First-principles data

tetragonal Sn₃Si₁₁ in I4̄m2, neutral Si antisite on the Sn site (Si_Sn) (site 1 of 2), Sn-rich case, periodic cell with 28 atoms / DFT-PBEsol / formation energy: -0.5 eV